Computed values

formula & case & functional & total net spin on gold atoms [electrons] & total net spin on silicon atoms [electrons] & total net spin on tin atoms [electrons] \\
\hline
elemental silicon-I & complex of substitutional gold and substitutional tin, spin-1/2 center with charge 0, near-Cs symmetry & HSE06 & 0.17 & 0.82 & 0.00 \\